compound, symmetry, system, method, substitution energy [eV]
MnHfAs2, P-3m1, "Sb substituting for As (next to 3 Hf and 3 Mn), 1 in 16", PBEsol, 0.76